Q: What does rev-vdW-DF2 give for a single Ga-for-Ta substitution 4.2 Å under the terminating Si plane of TaSi₂(101̄2)?
A: The vertical offset of Ga above the highest atoms of the clean substrate is -3.92 Å, the distance of Ga from the ideal lattice position is 0.52 Å, the distance from the gallium atom to its nearest silicon neighbor is 2.55 Å, the distance from the gallium atom to its nearest tantalum neighbor is 2.81 Å, the atoms-in-molecules (AIM) charge of gallium is 0.20 e and the Δr_max (host atoms) is 0.30 Å.

Q: What does r2SCAN+rVV10 give for a surface Si atom (bonded to 4 Co and 3 Si; 1.4 Å below the surface's top heavy atom; one of 9 alike) of clean CoSi₂(111) with the surface stacking sequence Si/Co/Si?
A: The distance from Si to its nearest bonded Co neighbour is 2.30 Å, the longest Si-Co bond distance is 2.31 Å, the d_min(Si–Si) is 2.60 Å and the d_max(Si–Si) is 2.61 Å.

Task: estimate the HSE06 ΔSCF on r2SCAN geometries result for a hydroxyl's O at an O vacancy holding two H (charge +2) in amorphous InGaZnO_x (In/Ga/Zn molar ratio 1/3/6) (remark: a learned potential made the glass; some sites aren't minima in HSE06; some sites include a lasting rearrangement of the glass).
Answer: 1-sigma scatter of the oxygen 1s core-electron binding energy shift (ΔCEBE) across 4 sites 0.42 eV

Task: estimate the rev-vdW-DF2 with HSE06 band edges result for Cu_Ti in rutile TiO₂ (with the pure elements as reservoirs) (remark: not checked against measurements).
Answer: E_form (EF at midgap) 8.09 eV and defect charge state q (EF at midgap) -2 e

Q: What does r2SCAN+rVV10//rev-vdW-DF2 give for Si₂H₆(a) + Cl(a) → SiH₃SiH₂(a) + HCl(a) on Mo₃Si(110) (Si-terminated) (remark: the same calculation in rev-vdW-DF2 missed its lab check; an adsorbate has partly split)?
A: The E_act vs. separately adsorbed reactants is 0.46 eV.

Q: What does transition-state theory on r2SCAN+rVV10 give for the reaction MoCp2H2 → MoH(C5H5)2* + H* (MoCp2H2 = bis(cyclopentadienyl)dihydridomolybdenum) at a full inhibitor layer of acetylacetone (enol) (bound by Hacac → C5H7O2* + ½ H2; 3.3 per nm²) on bare Mo(110) surface (1.54 nm² cell, gas at 10 Pa) (remark: not checked against measurements; a structure isn't fully relaxed; from a constrained structure, not a true saddle; the top may be a constrained point on the way into the layer; with estimated vibrations)?
A: The log10 of the forward prefactor in s⁻¹ at 250 °C, with the adsorbed state as the initial state is 11.9 and the log10 k_fwd (k_fwd in s⁻¹, adsorbed reactant) at 250 °C is -44.3.

Task: estimate the transition-state theory on optB88-vdW//r2SCAN+rVV10 (no better than guessing on published processes) result for the initial uptake of HfCl4 after the inhibitor benzaldehyde (100 Pa; a layer with a one-molecule gap in each cell wherever it stays) on Ru(0001) (clean) vs. a-HfO₂ (6.7 OH nm⁻²) (precursor at 10 Pa) (remark: r2SCAN+rVV10 missed its lab check on sticking probabilities; first steps on ideal surfaces, not a film's selectivity; one patch of a glass that a learned potential made; the limits are for a further step that takes 1 s or no time; this approach missed its lab check on selectivity; uptake on HfO2 may be too high; uptake on Ru(0001) may be too high).
Answer: lower limit of the common logarithm of the Ru(0001)-to-HfO₂ uptake-rate ratio at 350 °C -3.4 and upper limit of the common logarithm of the uptake rate on Ru(0001) divided by that on HfO₂, 350 °C -0.1

Q: What does DD-PBE0 on HSE06 geometries give for Mg_In in bixbyite In₂O₃ in Ia3̄, #206 (charge 0, spin 1/2, on the In site with 6 O at a mean 2.19 Å, about C2 symmetry, nucleus: In with 6 O at 2.17 to 2.23 Å, 4.74 Å from the atom with the most spin, mean of 2 alike) (remark: a lower, rearranged state exists; the isotropic part lacks core polarization)?
A: The A_iso(¹¹⁵In) is -9.45 MHz and the axial hyperfine parameter b for indium-115 (with A∥ = a + 2b) is 0.27 MHz.

Q: What does LAK on r2SCAN geometries give for a Ga atom (bonded to 4 O; 3.00 Å from the defect) at an O vacancy holding one H (charge -1; as H on metal; the missing O was bonded to 3 Ga; nearest metals Ga at 1.6 Å, In at 1.8 Å, Ga at 2.1 Å, Ga at 3.1 Å and Ga at 3.4 Å) in a-InGaO (In:Ga = 1:5) (remark: such values missed their lab check; a learned potential made the glass; metals trap two of the electrons, and in HSE06 such forms are almost never as stable as charge +1)?
A: The C_Q(⁷¹Ga) is -19.6 MHz.

Task: estimate the r2SCAN molecular dynamics result for one impact of a neutral 8 eV He atom on bare W(100) (incident along the normal, on a line that passes 0.19 Å from W 1.5 Å below the top and 0.21 Å from W 4.7 Å below the top, slab at 0 K) (remark: not checked against measurements; one trajectory, not a mean).
Answer: KE of reflected He 7.37 eV, kinetic energy of reflected helium normalised to its impact energy (E/E0) 92.1 %, θf (scattered He, from normal) 21 ° and angle between the incoming and outgoing velocity vectors of the reflected helium 159 °

Task: estimate the r2SCAN+rVV10 result for Hf₀.₅Zr₀.₅O₂:Ti (Pca2₁, Ti on 6.25% of cation sites) (clamped to the polar phase's (111) plane at -2% biaxial strain, in its own lowest orientation, one quasi-random Hf15Zr15Ti2O64 cell) (remark: not checked against measurements).
Answer: shortest edge length of the pseudo-cubic unit cell 4.992 Å, second-longest pseudocubic lattice parameter 5.007 Å and longest cell edge in the pseudocubic setting 5.193 Å

Q: What does r2SCAN meta-GGA give for a Ga atom (bonded to 4 O; 2.45 Å from the defect) at interstitial H (charge +1; as a hydroxyl; nearest metals Ga at 2.4 Å, Ga at 2.5 Å, In at 2.5 Å, In at 2.6 Å and Zn at 3.3 Å) in amorphous InGaZnO4 (remark: such values missed their lab check; a learned potential made the glass; the sign means little, as η is near 1)?
A: The C_Q(⁷¹Ga) is 15.5 MHz and the electric-field-gradient (EFG) asymmetry η is 0.92.

Q: What does HSE06 hybrid DFT give for Y_W in free-standing monolayer 2H-WS₂ (remark: a further charge may be stable)?
A: The lowest-energy charge state for a mid-gap Fermi level is -1 e, the most positive stable charge state is 0.00 e and the stable charge state, min. is -2 e.

Task: estimate the DD-PBE0 on HSE06 geometries result for the Cᵢ-S_Si associate in Si (charge +1, spin 1/2, about Cs symmetry, nucleus: Si with 4 Si at 2.34 to 2.36 Å, 3.37 Å from the atom with the most spin, mean of 2 alike).
Answer: Voronoi atomic spin population ρ 0.032 electrons

Task: estimate the LAK on r2SCAN geometries result for an O atom (bonded to 1 Ga and 2 Zn; 2.64 Å from the defect) at interstitial H (charge -1; as H on metal; nearest metals Zn at 1.6 Å, Zn at 1.8 Å, Zn at 2.6 Å, Ga at 2.9 Å and Zn at 3.2 Å) in a-GaZnO (Ga:Zn = 1:5) (remark: such values missed their lab check; a learned potential made the glass; usually not the lowest form at this charge).
Answer: oxygen-17 quadrupolar coupling C_Q 4.31 MHz

Task: estimate the PBE0-D3(BJ)/SMD//B3LYP-D4 with no outer waters and a literature proton hydration energy result for [Fe(C₅H₇O₂)(H₂O)₄]2+ = [Fe(C₅H₇O₂)(OH)(H₂O)₃]+ + H+ (aqueous) (ligand, in any protonation state: acetylacetonate) (remark: the same calculation in ωB97M-V/SMD missed its lab check; the method's mean absolute error on like measurements is 4.1 log units).
Answer: acid dissociation constant (pKa) at 25 °C 0.6

Q: What does DFT-LDA give for polar orthorhombic (Pca21) ZrO2 with Al on 12.5% of the cation sites and Ta on 12.5% of the cation sites (stress-free, one quasi-random Zr24Al4Ta4O64 cell) (remark: not checked against measurements)?
A: The unit-cell parameter a is 5.206 Å, the cell length b is 4.936 Å and the cell length c is 4.979 Å.

Q: What does binary-encounter-Bethe (BEB) theory on Hartree-Fock orbitals with an ωB97M-V threshold give for gaseous Ir(Me-amd)(C2H4) (name: (N,N'-dimethylacetamidinato)(ethylene)iridium) (remark: not checked against measurements; Hartree-Fock's electronic state may differ from DFT's)?
A: The total electron-impact ionization cross section Q_ion(50 eV) is 25.6 Å², the total electron-impact ionization cross section Q_ion(70 eV) is 27.0 Å², the total electron-impact ionization cross section Q_ion(100 eV) is 26.3 Å², the total electron-impact ionization cross section Q_ion(200 eV) is 20.9 Å², the total electron-impact ionization cross section Q_ion(500 eV) is 12.3 Å² and the total electron-impact ionization cross section Q_ion(1000 eV) is 7.49 Å².

Q: What does HSE06 hybrid DFT give for substitutional zinc (Zn_Al) near the interface in an amorphous Al₂O₃-on-InGaZn₄O₇ stack, both layers amorphous (5.2 Å into the amorphous Al2O3 from interface 1, at a site bonded to 4 O) (remark: one site in one model; the glass itself may hold the carrier; this method missed its lab check)?
A: The defect level (+1/-1) above EV of a-InGaZn₄O₇ is 0.97 eV, the conduction band minimum of amorphous InGaZn₄O₇ minus the (+1/-1) charge transition level is 1.50 eV, the defect level (+1/-1) above EV of a-Al₂O₃ is 1.12 eV and the conduction band minimum of amorphous Al₂O₃ minus the (+1/-1) charge transition level is 4.32 eV.

Q: What does DFT (PBEsol) give for the band of the rock of CH3 bonded to N (the 3rd highest in wavenumber of 4 such; one mode per cell) at the reacting site after the step O-H* + SiMe2(NMe2)2 → O-SiMe2(NMe2)* + HNMe2 on hydroxylated α-cristobalite SiO₂(101) (single silanols, 4.9 OH/nm²) (1.6 nm² cell) (remark: not checked against measurements; the product may have lower forms)?
A: The absolute IR intensity A per cell (E-field perpendicular to the surface) is 0.0 km/mol.

Q: What does r2SCAN-D4//ωB97X-D3(BJ) give for gaseous NbS (name: niobium monosulfide) (remark: not checked against measurements)?
A: The vertical ionisation energy (VIE) is 7.58 eV, the adiabatic IP is 7.59 eV and the E(neutral) − E(anion) with both at the neutral equilibrium geometry is 0.96 eV.

Task: estimate the CCSD(T)//PBE0-D3(BJ) result for the gas-phase reaction SiF3(OEt) → SiHF3 + MeCHO (remark: not checked against measurements).
Answer: enthalpy change of the reaction at 298 K 178.4 kJ mol⁻¹

Q: What does PBEsol on r2SCAN geometries give for K on Ta's site in amorphous Ta2N (mean over sites) (remark: not checked against measurements; a learned potential made the glass; some hops differ from the host atom's; only 1 site gave a value; sites were chosen for an easy hop of the host's atom)?
A: The binding energy to a neighboring Ta vacancy (positive = attractive) is 2.70 eV.

Task: estimate the PBE0-D3(BJ)//ωB97X-D3(BJ) result for the gas-phase dissociative ionization e⁻ + Ir(allyl)(CO)3 → Ir(allyl)(CO)2⁺ + CO + 2 e⁻ (remark: not checked against measurements).
Answer: 0 K thermochemical threshold energy 9.00 eV